crystal, symmetry, method, shear sound speed (polycrystalline) [km/s], Debye temperature (elastic) [K]
monoclinic Co5 Fe2 Ni2 Pd3, "C2/m, #12", EAM (force field), 2.337, 339.5